Computed values

| compound | space group | method | result |
|---|---|---|---|
| tetragonal Ni2KSe2 | No. 139 | r²SCAN+rVV10 | maximum on-site magnetic moment 0.94 μ_B; saturation magnetisation μ_0M_s 0.27 T; unsigned degree of spin polarisation at EF 26 %; energy change from FM to the most stable non-FM ordering 6.7 meV per magnetic atom |
| orthorhombic Pd2ErSi | No. 62 | r²SCAN | crystal density 9.87 g/cm3; formation energy ΔEcp relative to the most competing phases -8 meV atom⁻¹; DOS at EF 0.33 per eV per atom |